DFT results

Task: estimate the r2SCAN+rVV10 result for Rb3KTl2I6 [C2/m, no. 12].
Answer: average volume per atom 45.5 A^3/atom

Q: What does r2SCAN+U give for TlUBr5 [C2/c, no. 15]?
A: The average volume per atom is 39.6 A^3/atom.

Q: What does r2SCAN+U+rVV10 give for Cu2PuCl8 [P-1, no. 2]?
A: The average volume per atom is 24.7 A^3/atom.

Task: estimate the DFT (r2SCAN) result for CuNpF6 [P-1, no. 2].
Answer: average volume per atom 14.8 A^3/atom